Simulation summary

When Ni₂CoCuIn₂ (space group P3m1, No. 156) (-3% biaxial strain in the (0001) plane) is calculated with PBEsol, the calculated energy gap is 0.00 eV.
When Sr4Sn3Si (space group Pmm2) (-1.5% uniaxial strain along [001]) is calculated with PBEsol, the calculated energy gap is 0.00 eV.
When WAsS₅ (space group C2/c, No. 15) is calculated with AM05, the calculated energy gap is 0.00 eV.
We ran rev-vdW-DF2 on ZrMo3S8 (space group Imm2) (+1% biaxial strain in the (010) plane) and found that its calculated energy gap is 0.00 eV.